Calculated properties

SrCd2 (110) [Imma, #74] (6.4 Å thin film) was studied in PBEsol, where its mean density of states in a window of roughly ±0.2 eV centred on EF equals 0.704 states/eV per atom. The (001) surface of SrMg2Rh [Cmcm] (12.0 Å film) was studied in LDA (remark: doubtful: it includes the strain energy of another functional's geometry), where its surface formation energy equals 0.83 J/m². Within r2SCAN, TiMnIrGe (110) [F-43m, #216] (6.3 Å thin film) (remark: doubtful) is found to have an E_vac − EF of 4.42 eV. Within PBEsol, Fe3CuSb4Te4 [Pm] (remark: not the ground state) is found to have a mean density of states in a window of roughly ±0.4 eV centred on EF of 0.852 states/eV per atom, a spin polarization near the Fermi level of -54.46 %, a shear modulus (VRH average) of 12.35 GPa, a Young's modulus E in the Hill approximation of 33.86 GPa, a highest Gamma-point phonon wavenumber of the calculated cell of 253.7 1/cm and a maximum spin magnetic moment on a single atom of 2.338 μB. Within HISS, SnSi8C (010) [Cm, #8] (3.7 Å thin film) is found to have a theoretical E_gap of 1.45 eV. Rh3Al [I4/mmm] was studied in r2SCAN, where its cell volume per atom equals 13.7 Å³ per atom. Within SevenNet-0 (machine-learned potential), Co8Si (110) [I4/mmm, #139] (20.8 Å thin film) is found to have a surface formation energy of 2.21 J/m². Within rVV10, Hf2ZrTiSe8 [P1, #1] (remark: doubtful: it relaxed to a cell whose proportions differ from the given one's by over 8%) is found to have a mean density of states in a window of roughly ±0.4 eV centred on EF of 0.220 states/eV per atom. Cd substituting for In in InAlP2 [I-42d] (1 in 8) was studied in r2SCAN, where its substitution energy equals 1.38 eV. Within LDA, a Ge-on-Ga substitution (GeGa) (site 1 of 2) in Ga3AlN2P2 [Amm2, #38] (1 of 18 replaced) (remark: doubtful: it includes the strain energy of another functional's geometry) is found to have a substitution energy of 0.78 eV. Within r2SCAN, a neutral V vacancy (5-fold site) in TaNbV2O10 [P1] (28-atom cell, from the pure elements) (remark: doubtful) is found to have a defect formation energy of 12.17 eV. PdAu2Sn4 (110) [C2/m, #12] (3.9 Å thin film) was studied in HSE06 (remark: doubtful), where its mean density of states in a window of roughly ±0.2 eV centred on EF equals 0.453 states/eV per atom. A neutral Ga self-interstitial (Ga(i)) in InGa5P4As2 [C222, #21] (24-atom supercell, referenced to the pure elements) was studied in WC (remark: doubtful: it includes the strain energy of another functional's geometry), where its defect formation energy equals 3.07 eV. Within WC, Sc3Cu7Zn2 [R-3m] is found to have a mean density of states in a window of roughly ±0.4 eV centred on EF of 0.688 states/eV per atom. MgZrSb (001) [P4/nmm, #129] (14.7 Å thin film) was studied in LDA, where its mean density of states in a window of roughly ±0.2 eV centred on EF equals 0.329 states/eV per atom. Within HSE12s, Na6P2SbSe7 [R3m, #160] (dopants far apart) is found to have a theoretical maximum bandgap in the neighbourhood of the Fermi energy of 0.707 eV, a theoretical HOMO-LUMO gap of 0.098 eV, a total spin moment per cell of 2 μB and a maximum spin magnetic moment on a single atom of 0.442 μB.